Simulation summary

DFT (PBEsol) gives the point defect Te_Hg in wurtzite-stannite Cu₂HgSiS₄ (1 of 4 replaced) (remark: doubtful: the moment doesn't fit the electron count, so bands are partly filled on this k-mesh) a cell spin magnetic moment of 1.614 Bohr magnetons and a maximum local spin moment of 0.362 Bohr magnetons.
HISS gives Ra₂MgSb₂ in #72 a calculated largest gap near E_F of 1.436 eV and a calculated E_LUMO − E_HOMO of 1.436 eV.